Compound; Symmetry; Case; Functional; Distance between the In-P neighbours that the load stretches most (at 10% compressive strain) [Å]; Distance between the In-P neighbours that the load stretches most (at 12% compressive strain) [Å]; Distance between the In-P neighbours that the load stretches most (at 14% compressive strain) [Å]; Distance between the In-P neighbours that the load stretches most (at 16% compressive strain) [Å]; Distance between the In-P neighbours that the load stretches most (at 18% compressive strain) [Å]; Distance between the In-P neighbours that the load stretches most (at 20% compressive strain) [Å]
InP; F-43m; in compression along [100], other stresses relaxed; DFT-r2SCAN; 2.544; 2.544; 2.544; 2.546; 2.547; 2.550